When MoN4Ti3 (space group #65) is calculated with r²SCAN, the rigidity modulus is 181 GPa and the elastic modulus is 455 GPa.
We ran r²SCAN on silver tantalate (space group #12) and found that its rigidity modulus is 27 GPa and its elastic modulus is 72 GPa.
When BaCu4AsS2 (space group P4/mmm) is calculated with r²SCAN, the rigidity modulus is 34 GPa and the elastic modulus is 89 GPa.
We ran r2SCAN+rVV10 on aluminum arsenide and found that its rigidity modulus is 45 GPa and its elastic modulus is 112 GPa. In experiments on it, the shear modulus is 44 GPa and the Young's modulus is 116 GPa.